First-principles data

[r2SCAN + harmonic transition-state theory] regular Si-N bond near the interface of nitrided SiO2 on Si(001), 1.5 Å into the amorphous SiO2 from interface 1, total charge 0, reaction: Si-N + H2O → Si-OH + H-N (remark: one path at one site in one model; only H's modes are counted, with one too many at the saddle; no tunnelling; not checked against measurements): factor by which the forward reaction is faster with hydrogen than with deuterium at 125 °C = 1.8, factor by which the forward reaction is faster with hydrogen than with deuterium at 400 °C = 1.4, H/D KIE for the reverse step at 125 °C = 1.5, H/D KIE for the reverse step at 400 °C = 1.2
[r2SCAN + harmonic transition-state theory] N vacancy near the interface of Si3N4 on the polar faces of GaN, 1.5 Å into the amorphous Si3N4 from interface 1, the Ga face, (0001), of GaN against Si3N4, total charge +1, reaction: the N vacancy + H2 → 2 H on its cations (remark: one path at one site in one model; the bonds that change differ from those named; only H's modes are counted; no tunnelling; not checked against measurements): factor by which the forward reaction is faster with hydrogen than with deuterium at 125 °C = 2.7, factor by which the forward reaction is faster with hydrogen than with deuterium at 400 °C = 2.2, H/D KIE for the reverse step at 125 °C = 2.1, H/D KIE for the reverse step at 400 °C = 1.6
[r2SCAN + harmonic transition-state theory] C dangling bond with three Si back bonds near the interface of SiO2 on 4H-SiC{0001} polar faces, 0.8 Å into the 4H-SiC from interface 2, the C face, (000-1), of 4H-SiC against SiO2, total charge 0, reaction: C-H + HCl → C-Cl + H2 (remark: one path at one site in one model; only H's modes are counted, with one too many at the saddle; no tunnelling; not checked against measurements): factor by which the forward reaction is faster with hydrogen than with deuterium at 125 °C = 1.9, factor by which the forward reaction is faster with hydrogen than with deuterium at 400 °C = 1.3, H/D KIE for the reverse step at 125 °C = 1.0, H/D KIE for the reverse step at 400 °C = 1.1
[r2SCAN + harmonic transition-state theory] an O vacancy near the interface of amorphous SiO2 on amorphous InGaZnO4, 1.6 Å into the amorphous SiO2 from interface 1, total charge +1, reaction: H in the O vacancy → the vacancy + H on a nearby anion (remark: one path at one site in one model; may include a change elsewhere in the stack; only H's modes are counted; no tunnelling; not checked against measurements): factor by which the forward reaction is faster with hydrogen than with deuterium at 125 °C = 1.8, factor by which the forward reaction is faster with hydrogen than with deuterium at 400 °C = 1.5, H/D KIE for the reverse step at 125 °C = 3.9, H/D KIE for the reverse step at 400 °C = 2.4